When GeInTe3 in P-31m (+1% biaxial strain in the (0001) plane, other dimensions held) is calculated with r2SCAN+rVV10, the average distance from each atom to its closest neighbor is 2.641 angstrom, the shortest bond length from Te to its first coordination sphere is 2.588 angstrom and the longest Te bond length in the first coordination shell is 2.588 angstrom.
We ran PBEsol on hcp Co in P63/mmc (spins up-up-down-down) and found that its average distance from each atom to its closest neighbor is 2.435 angstrom.
We ran r2SCAN on HfNaTe4Ti in Cm (on the lattice of NaCrHfTe4) and found that its average distance from each atom to its closest neighbor is 2.894 angstrom and its Ti-site bond length averaged over the 6 nearest neighbours is 2.850 angstrom.
When Cd2Mn2SeTe3 in P3m1 (on the lattice of Cd2Zn2SeTe3) is calculated with r2SCAN, the average distance from each atom to its closest neighbor is 2.675 angstrom and the Mn-site bond length averaged over the 4 nearest neighbours is 2.663 angstrom.
When ScU3Cu8Si8 in I4mm (+4.5% biaxial strain in the (001) plane, other dimensions held) is calculated with PBEsol, the average distance from each atom to its closest neighbor is 2.514 angstrom, the shortest bond length from Cu to its first coordination sphere is 2.316 angstrom and the longest Cu bond length in the first coordination shell is 2.439 angstrom.
We ran r2SCAN on O4PdTc in P21/c (+3% biaxial strain in the (001) plane, other dimensions held) and found that its average distance from each atom to its closest neighbor is 1.931 angstrom, its shortest bond length from O to its first coordination sphere is 1.891 angstrom and its longest O bond length in the first coordination shell is 2.199 angstrom.
We ran r2SCAN on Ge2Pt3SiTi3 in Imm2 (+1.6% biaxial strain in the (001) plane, other dimensions held) and found that its average distance from each atom to its closest neighbor is 2.565 angstrom, its shortest bond length from Pt to its first coordination sphere is 2.538 angstrom and its longest Pt bond length in the first coordination shell is 2.645 angstrom.
We ran HSE06+D3 on C20H16Br2 in P-1 (+1.5% biaxial strain in the (001) plane, other dimensions held) and found that its average distance from each atom to its closest neighbor is 1.180 angstrom, its shortest bond length from C to its first coordination sphere is 1.083 angstrom and its longest C bond length in the first coordination shell is 1.486 angstrom.